## amorphous mixed oxide of indium, gallium and zinc in the atomic proportions 5:1:6, In atom (with a share of the trapped electrons; neighbours O at 2.10, 2.29 and 2.31 Å; nearest metal In at 3.26 Å; 1.68 Å from the defect) at an O vacancy with one H 3.2 Å away (charge -1; as H on metal; the missing O was bonded to 1 In, 1 Ga and 1 Zn; the metals nearest to the vacant site are In at 1.7 Å, In at 2.0 Å, In at 2.3 Å, Zn at 2.3 Å and Zn at 3.7 Å)
r²SCAN results
remark: not checked against measurements; a learned potential made the glass; the structure isn't a minimum in HSE06; metals trap two of the electrons, and in HSE06 such forms are almost never as stable as charge +1; without the cell's charged background, about 0.2 eV higher per unit of positive charge; with the core hole its sign may differ
initial-state In 1s core-level binding energy shift relative to the In average in the defect-free film: 0.45 eV
initial-state indium 1s core-electron binding energy minus that of the same atom without the defect: 0.10 eV

## Ca/Sn co-doped rocksalt GaN with 12.5% Ca and 12.5% Sn on the cation sites, stress-free, one quasi-random Ga36Ca6Sn6N48 cell
HSE06 on r²SCAN+rVV10 geometries results
remark: the same calculation in r2SCAN+rVV10 missed its lab check
energy difference from the wurtzite phase, E − E_wurtzite: 624.5 meV per formula unit

## rhombohedral barium titanate, Be_Ti, with the pure elements as reservoirs
HSE06 results
remark: a hybrid suits this metal reservoir poorly; not checked against measurements
defect formation energy with EF halfway between the VBM and CBM: 5.12 eV
favoured charge state with the Fermi energy at the middle of the band gap: -2 e
formation energy at the VBM for charge state -2: 9.28 eV

## amorphous mixed oxide of indium, gallium and zinc in the atomic proportions 1:3:2, Zn atom (with a share of the trapped electrons; neighbours O at 1.94, 1.99 and 2.08 Å; nearest metal Zn at 2.43 Å; 4.3 Å from the defect) at an O vacancy holding one H (charge -1; as H on metal; the missing O was bonded to 2 Ga and 2 Zn; nearest metals Ga at 1.8 Å, Zn at 2.2 Å, Ga at 2.4 Å, Zn at 3.3 Å and Ga at 3.6 Å)
LAK ΔSCF on r²SCAN geometries results
remark: not checked against measurements; a learned potential made the glass; metals trap two of the electrons, and in HSE06 such forms are almost never as stable as charge +1; without the cell's charged background, about 0.2 eV higher per unit of positive charge
core-electron binding energy shift ΔCEBE of Zn 2p from the Zn mean in the defect-free film: -0.31 eV